Calculated properties

We ran HSE06 hybrid DFT on C₁₂H₁₂N₂O₃S (P1̄) and found that its calculated band gap is 2.45 eV.
When Na₂SrZrF₈ (I4̄) is calculated with HSE06 hybrid DFT, the calculated band gap is 8.55 eV.